Simulation summary

HSE06 predicts that Sn in place of Si at the interface of NiSi(212) on Si(001) (1.69×10¹⁴ per cm²) (remark: the contact is strongly strained; an idealized interface; the same calculation in r2SCAN failed its lab check) has an energy difference ΔE for Si-site substitution in bulk-like Si, measured from the main interface site of 0.53 eV, an energy at the substitutional site in the third Si atomic layer relative to the main interface site of 0.20 eV, an energy at the substitutional site in the second Si atomic layer relative to the main interface site of 0.03 eV, an energy on the substitutional site in the first atomic layer of Si relative to the main interface site of 0.00 eV and a dopant energy on the Si sublattice deep inside NiSi, relative to the primary interface site of 0.87 eV.
r2SCAN predicts that the HfO2/Ni3Be interface (remark: a learned potential made the glass; this method failed a lab check: effective work function on HfO₂) has a gate electrode EWF of 4.243 eV.
r2SCAN predicts that the HfSiO4/crystalline Zr interface, with 2 O/nm² at the interface (remark: a learned potential made the glass; this method failed its lab check) has a gate electrode EWF of 3.915 eV.
r2SCAN with HSE06 band edges predicts that H-terminated diamond(001) contacted by VN (remark: this method failed its lab check) has an n-type barrier height of 4.97 eV and a p-type barrier height of 0.33 eV.
r2SCAN+rVV10 predicts that P4/nmm CuMnAs(001) on R-3m BaTiF6(10-10) has a minimum atom–atom distance between film and substrate of 2.06 Å and an interfacial dipole of 0.44 eV.
r2SCAN+rVV10 predicts that P-6m2 TaN(10-10) on Pc Ag2ZnSiO4(010) (remark: this method failed a lab check: work of separation) has a work of separation per unit area of 1.46 J/m2.
r2SCAN+rVV10 predicts that P6_3/mmc Os(0001) on C2/m TaTe2(20-1) has a work of separation per unit area of 1.69 J/m2, a minimum atom–atom distance between film and substrate of 2.64 Å and a contact potential difference (CPD) of 0.45 eV.
r2SCAN+rVV10 with HSE06 band edges gives ZrSeS on Sb2Te3 (remark: this method failed a lab check: barrier for holes) a valence band lineup (Sb2Te3 measured from ZrSeS) of 0.902 eV.
r2SCAN with HSE06 band edges predicts that ScNi2 on AlAs(001) (remark: this method failed its lab check) has an n-type barrier height of 0.65 eV and a p-type barrier height of 1.34 eV.
HSE06 + SOC predicts that the InAs/In0.8125Al0.1875As heterojunction, (001) orientation, at the in-plane lattice constant of In0.8125Al0.1875As has a conduction band lineup (In0.8125Al0.1875As measured from InAs) of 0.251 eV, a valence band lineup (InAs measured from In0.8125Al0.1875As) of 0.153 eV, a calculated E_g(InAs) of 0.313 eV and a calculated E_g(In0.8125Al0.1875As) of 0.717 eV.
r2SCAN predicts that Si(111) contacted by Co2Si, with Cl segregation has an interfacial energy per unit area (γ_int) of 0.17 J/m2.
r2SCAN gives Si(001) contacted by WSi2, with Y segregation an interfacial energy per unit area (γ_int) of 1.41 J/m2.
r2SCAN with HSE06 band edges gives Cr3Ge on InAs(110) (remark: this method failed its lab check) an n-type barrier height of -0.30 eV and a p-type barrier height of 0.55 eV.
r2SCAN with HSE06 band edges predicts that c-BN(110) contacted by LaRu2 (remark: this method failed its lab check) has an n-type barrier height of 2.14 eV and a p-type barrier height of 3.64 eV.
r2SCAN+rVV10 gives P2_1/m TiS3(001) on I-43d Bi4Ge3O12(100) a work of separation per unit area of 0.03 J/m2, a minimum atom–atom distance between film and substrate of 1.60 Å and an interfacial dipole of 0.21 eV.
r2SCAN+rVV10 with HSE06 band edges gives F-43m AlAs(110) on P42/nmc Zn3P2(100) a valence band lineup (AlAs measured from Zn3P2) of -0.53 eV and a conduction band lineup (AlAs measured from Zn3P2) of 0.28 eV.